Computed values

Task: estimate the scalar-relativistic MP2 result for an isolated neutral Pd–Hg atom pair (lowest-energy state found, separate α and β spatial orbitals) (remark: unlike r2SCAN's).
Answer: net number of unpaired spins (1 Å apart) 0.00 and net number of unpaired spins (1.2 Å apart) 4

Q: What does scalar-relativistic r2SCAN give for an isolated neutral Sc–Hg atom pair (lowest-energy state found, separate α and β spatial orbitals)?
A: The net number of unpaired spins (2.2 Å apart) is 3, the net number of unpaired spins (2.4 Å apart) is 3 and the net number of unpaired spins (2.6 Å apart) is 3.

Task: estimate the scalar-relativistic r2SCAN result for an isolated pair of neutral Na and Se atoms (lowest electronic state found, spin-unrestricted).
Answer: net number of unpaired spins (1.1 Å apart) 1, net number of unpaired spins (1.2 Å apart) 1, net number of unpaired spins (1.3 Å apart) 1, net number of unpaired spins (1.4 Å apart) 1, net number of unpaired spins (1.5 Å apart) 1 and net number of unpaired spins (1.6 Å apart) 1

Q: What does scalar-relativistic ωB97M-V give for an isolated neutral P–Pd atom pair (lowest-energy state found, separate α and β spatial orbitals) (remark: unlike r2SCAN's)?
A: The net number of unpaired spins (0.3 Å apart) is 1.

Task: estimate the scalar-relativistic ωB97M-V result for an isolated neutral Sb–Ir atom pair (lowest-energy state found, separate α and β spatial orbitals) (remark: unlike r2SCAN's).
Answer: net number of unpaired spins (0.6 Å apart) 2 and net number of unpaired spins (2.2 Å apart) 2

Q: What does scalar-relativistic r2SCAN give for an isolated neutral Y–Pd atom pair (lowest-energy state found, separate α and β spatial orbitals)?
A: The net number of unpaired spins (0.3 Å apart) is 3, the net number of unpaired spins (0.35 Å apart) is 1, the net number of unpaired spins (0.45 Å apart) is 3, the net number of unpaired spins (0.5 Å apart) is 1, the net number of unpaired spins (0.6 Å apart) is 3 and the net number of unpaired spins (0.7 Å apart) is 3.

Q: What does scalar-relativistic LDA give for an isolated neutral Rb–Pb atom pair (lowest-energy state found, separate α and β spatial orbitals) (remark: unlike r2SCAN's)?
A: The net number of unpaired spins (0.6 Å apart) is 3.

Task: estimate the scalar-relativistic r2SCAN result for an isolated neutral Be–Ca atom pair (lowest-energy state found, separate α and β spatial orbitals).
Answer: net number of unpaired spins (0.3 Å apart) 2, net number of unpaired spins (0.35 Å apart) 0.00, net number of unpaired spins (0.4 Å apart) 0.00, net number of unpaired spins (0.45 Å apart) 2, net number of unpaired spins (0.5 Å apart) 2 and net number of unpaired spins (0.6 Å apart) 2

Task: estimate the scalar-relativistic CCSD(T) result for an isolated neutral B–Mg atom pair (lowest-energy state found, separate α and β spatial orbitals) (remark: unlike r2SCAN's).
Answer: net number of unpaired spins (0.25 Å apart) 1

Q: What does scalar-relativistic LDA give for an isolated neutral Cl–Xe atom pair (lowest-energy state found, separate α and β spatial orbitals) (remark: unlike r2SCAN's)?
A: The net number of unpaired spins (0.35 Å apart) is 1 and the net number of unpaired spins (0.6 Å apart) is 1.

Task: estimate the scalar-relativistic r2SCAN result for an isolated neutral Y–Zr atom pair (lowest-energy state found, separate α and β spatial orbitals).
Answer: net number of unpaired spins (1.3 Å apart) 3, net number of unpaired spins (1.4 Å apart) 3, net number of unpaired spins (1.5 Å apart) 3, net number of unpaired spins (1.6 Å apart) 3, net number of unpaired spins (1.8 Å apart) 1 and net number of unpaired spins (2 Å apart) 1

Q: What does scalar-relativistic r2SCAN give for an isolated pair of neutral Mo and W atoms (lowest electronic state found, spin-unrestricted)?
A: The net number of unpaired spins (0.35 Å apart) is 0.00, the net number of unpaired spins (0.4 Å apart) is 2, the net number of unpaired spins (0.45 Å apart) is 2, the net number of unpaired spins (0.5 Å apart) is 2, the net number of unpaired spins (0.6 Å apart) is 2 and the net number of unpaired spins (0.7 Å apart) is 2.

Task: estimate the scalar-relativistic PBE0 result for an isolated neutral Kr–Sr atom pair (lowest-energy state found, separate α and β spatial orbitals) (remark: unlike r2SCAN's).
Answer: net number of unpaired spins (1.3 Å apart) 2

Task: estimate the scalar-relativistic r2SCAN result for the isolated neutral Tc–Tc diatomic system (lowest-energy state found, separate α and β spatial orbitals).
Answer: net number of unpaired spins (0.9 Å apart) 2, net number of unpaired spins (1 Å apart) 2, net number of unpaired spins (1.2 Å apart) 2, net number of unpaired spins (1.3 Å apart) 2, net number of unpaired spins (1.4 Å apart) 2 and net number of unpaired spins (1.5 Å apart) 2

Task: estimate the scalar-relativistic Hartree-Fock result for an isolated neutral Si–Pb atom pair (lowest-energy state found, separate α and β spatial orbitals) (remark: unlike r2SCAN's).
Answer: net number of unpaired spins (0.25 Å apart) 0.00, net number of unpaired spins (0.35 Å apart) 0.00, net number of unpaired spins (0.4 Å apart) 0.00 and net number of unpaired spins (1.8 Å apart) 2

Task: estimate the scalar-relativistic MP2 result for an isolated pair of neutral Os and Bi atoms (lowest electronic state found, spin-unrestricted) (remark: unlike r2SCAN's).
Answer: net number of unpaired spins (0.45 Å apart) 3

Task: estimate the scalar-relativistic r2SCAN result for an isolated neutral Rb–Xe atom pair (lowest-energy state found, separate α and β spatial orbitals).
Answer: net number of unpaired spins (3.75 Å apart) 1 and net number of unpaired spins (4 Å apart) 1

Q: What does scalar-relativistic LDA give for an isolated neutral B–Cu atom pair (lowest-energy state found, separate α and β spatial orbitals) (remark: unlike r2SCAN's)?
A: The net number of unpaired spins (1.2 Å apart) is 0.00, the net number of unpaired spins (1.3 Å apart) is 0.00 and the net number of unpaired spins (1.4 Å apart) is 0.00.

Q: What does scalar-relativistic LDA give for an isolated neutral Ge–Hf atom pair (lowest-energy state found, separate α and β spatial orbitals) (remark: unlike r2SCAN's)?
A: The net number of unpaired spins (0.35 Å apart) is 0.00 and the net number of unpaired spins (1.3 Å apart) is 0.00.

Task: estimate the scalar-relativistic ωB97M-V result for an isolated neutral Ti–I atom pair (lowest-energy state found, separate α and β spatial orbitals) (remark: unlike r2SCAN's).
Answer: net number of unpaired spins (1 Å apart) 1, net number of unpaired spins (1.3 Å apart) 3, net number of unpaired spins (1.5 Å apart) 1, net number of unpaired spins (2 Å apart) 1 and net number of unpaired spins (2.2 Å apart) 1

Q: What does scalar-relativistic r2SCAN give for an isolated neutral Fe–Rb atom pair (lowest-energy state found, separate α and β spatial orbitals) (remark: spin-contaminated, so the true ground state's may differ)?
A: The net number of unpaired spins (2.6 Å apart) is 3.

Q: What does scalar-relativistic r2SCAN give for the isolated neutral Mn–Mn diatomic system (lowest-energy state found, separate α and β spatial orbitals) (remark: spin-contaminated, so the true ground state's may differ)?
A: The net number of unpaired spins (0.2 Å apart) is 0.00, the net number of unpaired spins (0.25 Å apart) is 0.00, the net number of unpaired spins (0.3 Å apart) is 0.00, the net number of unpaired spins (1.6 Å apart) is 0.00, the net number of unpaired spins (1.8 Å apart) is 2 and the net number of unpaired spins (2 Å apart) is 2.

Task: estimate the scalar-relativistic MP2 result for an isolated pair of neutral Xe and Pb atoms (lowest electronic state found, spin-unrestricted) (remark: unlike r2SCAN's).
Answer: net number of unpaired spins (0.6 Å apart) 2 and net number of unpaired spins (0.7 Å apart) 2

Task: estimate the scalar-relativistic r2SCAN result for an isolated pair of neutral N and Co atoms (lowest electronic state found, spin-unrestricted) (remark: spin-contaminated, so the true ground state's may differ).
Answer: net number of unpaired spins (0.45 Å apart) 2

Task: estimate the scalar-relativistic MP2 result for an isolated neutral Si–Hf atom pair (lowest-energy state found, separate α and β spatial orbitals) (remark: less sure, as one determinant describes the pair poorly; unlike r2SCAN's).
Answer: net number of unpaired spins (1.6 Å apart) 0.00

Q: What does scalar-relativistic r2SCAN give for an isolated neutral K–W atom pair (lowest-energy state found, separate α and β spatial orbitals)?
A: The net number of unpaired spins (1.3 Å apart) is 3, the net number of unpaired spins (1.4 Å apart) is 3, the net number of unpaired spins (1.5 Å apart) is 3, the net number of unpaired spins (1.6 Å apart) is 3, the net number of unpaired spins (1.8 Å apart) is 5 and the net number of unpaired spins (2 Å apart) is 5.

Q: What does scalar-relativistic PBE0 give for an isolated pair of neutral O and Fe atoms (lowest electronic state found, spin-unrestricted) (remark: unlike r2SCAN's)?
A: The net number of unpaired spins (0.45 Å apart) is 0.00 and the net number of unpaired spins (0.8 Å apart) is 0.00.

Q: What does scalar-relativistic ωB97M-V give for an isolated neutral He–Ga atom pair (lowest-energy state found, separate α and β spatial orbitals) (remark: unlike r2SCAN's)?
A: The net number of unpaired spins (0.5 Å apart) is 1.

Q: What does scalar-relativistic r2SCAN give for an isolated pair of neutral N and Re atoms (lowest electronic state found, spin-unrestricted) (remark: spin-contaminated, so the true ground state's may differ)?
A: The net number of unpaired spins (1.3 Å apart) is 0.00, the net number of unpaired spins (1.4 Å apart) is 0.00 and the net number of unpaired spins (1.5 Å apart) is 0.00.

Task: estimate the scalar-relativistic CCSD(T) result for an isolated neutral La–W atom pair (lowest-energy state found, separate α and β spatial orbitals) (remark: unlike r2SCAN's).
Answer: net number of unpaired spins (2 Å apart) 3

Q: What does scalar-relativistic r2SCAN give for an isolated pair of neutral Si and Nb atoms (lowest electronic state found, spin-unrestricted)?
A: The net number of unpaired spins (1.1 Å apart) is 3, the net number of unpaired spins (1.2 Å apart) is 3, the net number of unpaired spins (1.3 Å apart) is 3, the net number of unpaired spins (1.4 Å apart) is 3, the net number of unpaired spins (1.5 Å apart) is 3 and the net number of unpaired spins (1.6 Å apart) is 3.

Q: What does scalar-relativistic r2SCAN give for an isolated neutral Fe–Ta atom pair (lowest-energy state found, separate α and β spatial orbitals) (remark: spin-contaminated, so the true ground state's may differ)?
A: The net number of unpaired spins (1.8 Å apart) is 1.